HfMoGe (No. 62), uniaxial strain ∥ [010]: +0.5% by r2SCAN+D3(BJ) → volume 17 Å³/atom
VNi5 (P-1) by PBEsol → density of states within about 0.4 eV of the Fermi level 1.118 states/eV per atom